We ran hybrid DFT (HSE06) on Mg₃Se₂S in P3̄m1 and found that its calculated smallest direct gap is 3.71 eV and its calculated band gap with SOC is 2.66 eV.